Compound	Symmetry	Functional	Calculated band gap [eV]
YAgSi	Pnma	HSE06	0.00